| Compound | Case | Functional | Remark | Result |
|---|---|---|---|---|
| amorphous SiO2 with 4.1 OH per nm² | reaction O-H* + SiMe2(nBu)(NMe2) → O-SiMe2(nBu)* + HNMe2 (SiMe2(nBu)(NMe2) = butyl(dimethylamino)dimethylsilane), 1.45 nm² cell | rev-vdW-DF2//r²SCAN+rVV10 | r2SCAN+rVV10 missed its lab check on barriers; one patch of a glass that a learned potential made; the slab has a lower form | activation energy from the adsorbed state 0.60 eV; saddle-point energy relative to the isolated reactants -0.57 eV |
| H-terminated Si(110) except at the reaction site | reaction C2H2(g) → C2H2* (addition to dangling bonds; one C atom bonds to each site) at two top atoms that surface each other across a trough (bare Si and bare Si), 1.25 nm² cell | r²SCAN+rVV10 | this method missed its lab check on barriers | activation barrier relative to the adsorbed state 0.06 eV; energy of the transition state above the separated reactants -0.09 eV; reverse barrier 2.91 eV; overall activation energy, largest rise from any state to a later one 0.06 eV |
| Si0.5Ge0.5(100)-(2×1) with the dangling bond of each dimer atom saturated by one H | reaction Ge-H* + HfCl4 → Ge-Cl* + HfHCl3, 1.22 nm² cell | rev-vdW-DF2//r²SCAN+rVV10 | r2SCAN+rVV10 missed its lab check on barriers; one random arrangement of the alloy | activation energy from the adsorbed state 1.08 eV; saddle-point energy relative to the isolated reactants 0.63 eV |